Simulation summary

Compound & Space group & experimental value & Theory & Remark & Calculated bandgap energy [eV] \\
\hline
tetragonal ThTa$_{4}$O$_{12}$ (thorium tantalum oxide) & I4/mmm & - & HSE06 & - & 3.46 \\
monoclinic Na$_{2}$TlPuBr$_{8}$ (sodium thallium plutonium bromide) & P2/m & - & HSE06 & - & 1.69 \\
Ag8SeCl6 & R-3 & - & HSE06 & - & 1.40 \\
orthorhombic ThS$_{3}$ (thorium sulfide) & Cmcm & - & HSE06 & - & 2.61 \\
NH4MgPO4·6H2O & Pmn21 & - & HSE06 & - & 6.72 \\
tetragonal Ba$_{2}$AgPtO$_{6}$ (barium silver platinum oxide) & I4/m & - & HSE06 & - & 0.43 \\
rhombohedral TmCs$_{2}$Te$_{3}$O$_{12}$ & R$\bar{3}$m & - & HSE06 & 4f levels left out & 0.00 \\
tetragonal PbBiNpO$_{6}$ (lead bismuth neptunium oxide) & P4$_{2}$nm & - & HSE06 & - & 2.15 \\
orthorhombic TiAmCdSbO$_{7}$ & Imma & - & r²SCAN & - & 0.60 \\
monoclinic Ag$_{2}$Br$_{2}$Cl & C2/m & - & r²SCAN+rVV10 & - & 0.00 \\
AgTeSe & P1 & - & HSE06 & - & 0.77 \\
tetragonal LaPd$_{2}$SnAs (lanthanum palladium tin arsenide) & P4/nmm & - & HSE06 & - & 0.00 \\
3R-tungsten diselenide & - & WSe2 (2H): band gap 1.2 eV (indirect, bulk) & HSE06 & - & 1.54 \\
orthorhombic Y$_{2}$SiO$_{4}$S & Pbcm & - & HSE06 & - & 3.70 \\
trigonal RbLiRuF$_{6}$ (rubidium lithium ruthenium fluoride) & P312 & - & HSE06 & - & 2.56 \\
Cr5Te2Se6 & C2/m & - & r²SCAN & - & 0.00 \\
monoclinic yttrium zirconate & C2/m & - & HSE06 & - & 5.98 \\
triclinic ZnMn$_{2}$CrO$_{6}$ (zinc manganese chromium oxide) & P1 & - & HSE06 & - & 1.02 \\
orthorhombic Ca$_{3}$PbTe$_{4}$ (calcium lead telluride) & Cmmm & - & r²SCAN+rVV10 & - & 2.31 \\
monoclinic Y$_{15}$HfO$_{24}$ (yttrium hafnium oxide) & C2 & - & HSE06 & - & 0.00 \\
orthorhombic Cr$_{2}$Te$_{2}$ICl & Pmm2 & - & HSE06 & - & 0.00 \\
Cs3Lu2Cl9 & R-3c & - & HSE06 & - & 6.51 \\
monoclinic Ti$_{2}$VSe$_{4}$ (titanium vanadium selenide) & C2/m & - & HSE06 & - & 0.93 \\
orthorhombic Pb$_{2}$CoNpO$_{8}$ (lead cobalt neptunium oxide) & Cmmm & - & HSE06 & - & 1.90 \\